TaMo2 in P4/mmm was studied in r2SCAN meta-GGA, where its ρ × λ parallel to the c axis equals 8.943 10⁻¹⁶ Ω m².

Within r2SCAN meta-GGA, Ca2MgZn3 in R-3m is found to have a ρ × λ parallel to the c axis of 11.79 10⁻¹⁶ Ω m².

CuAl4Si in R-3m (at the lattice parameters of PtAl4Si) was studied in r2SCAN meta-GGA, where its ρ × λ parallel to the c axis equals 18.89 10⁻¹⁶ Ω m².

Ti3Mo2 in R-3m was studied in r2SCAN meta-GGA, where its ρ × λ parallel to the c axis equals 7.769 10⁻¹⁶ Ω m².

ordered Ba2Sb0.5As0.5 in P4/mmm was studied in r2SCAN meta-GGA, where its ρ × λ parallel to the c axis equals 38.05 10⁻¹⁶ Ω m².

Within r2SCAN meta-GGA, Ti2Ni2GeSi in P4mm is found to have a ρ × λ parallel to the c axis of 24.07 10⁻¹⁶ Ω m².

Within r2SCAN meta-GGA, Ca2Rh3As in R-3m is found to have a ρ × λ parallel to the c axis of 14.33 10⁻¹⁶ Ω m².

AlB2-type YB2 was studied in vdW-DF2, where its ρ × λ parallel to the c axis equals 14.47 10⁻¹⁶ Ω m².

Within r2SCAN meta-GGA, MgLaPt2Al2 in P-3m1 is found to have a ρ × λ parallel to the c axis of 32.35 10⁻¹⁶ Ω m².

Within DFT (PBEsol), Sc2TiRh3 in P4/mmm is found to have a ρ × λ parallel to the c axis of 8.253 10⁻¹⁶ Ω m².

Within r2SCAN meta-GGA, TiAgSn in P63/mmc is found to have a ρ × λ parallel to the c axis of 12.08 10⁻¹⁶ Ω m².

Within r2SCAN meta-GGA, RuO2 in P42/mnm is found to have a ρ × λ parallel to the c axis of 14.72 10⁻¹⁶ Ω m².